When AcSe2 (space group P21/c) is calculated with hybrid DFT (HSE06), the theoretical band gap is 1.15 eV.